Formula & Space group & System & Theory & MLIP adsorption energy of CO at the MLIP-relaxed geometry, without DFT relaxation [eV] \\
\hline
Y$_2$ZrN$_3$ & P$\bar{3}$m1, trigonal & (11$\bar{2}$2) slab & learned potential, on a structure that it relaxed and DFT didn't & -2.03 \\